Simulation summary

## SnPu3 (space group P4mm), +1.5% biaxial strain in the (100) plane, other dimensions held
DFT-PBEsol results
mean distance to the nearest neighbour: 3.205 Å
shortest distance from Pu to its first shell of neighbours: 3.189 Å
longest distance from Pu to its first shell of neighbours: 3.318 Å

## ordered Cd0.5Zn0.5S0.75Se0.25 (space group P3m1), on the lattice of Mg2Zn2S3Se
DFT-PBEsol results
mean distance to the nearest neighbour: 2.351 Å
mean distance from the Cd site to its 4 nearest neighbours: 2.475 Å